Computed values

Calculations on a Zn atom (neighbours O at 1.87, 1.88 and 1.90 Å; nearest metal Ga at 2.83 Å; 2.78 Å from the defect) at an O vacancy holding one H (charge 0; as H on metal; the missing O was bonded to 2 Ga and 1 Zn; nearest metals Ga at 2.1 Å, Ga at 2.5 Å, Zn at 2.7 Å, Ga at 3.4 Å and In at 3.4 Å) in InGaZnO₄ (amorphous, low density, 5.24 g/cm³) with r2SCAN meta-GGA (remark: a learned potential made the glass; this form is never the stable one in HSE06) yield a s-projected atomic spin population (PAW sphere) of -0.001 electrons, a p-orbital spin population in the atom's PAW sphere of -0.002 electrons and a l = 2 spin population in the atom's PAW augmentation sphere of 0.002 electrons.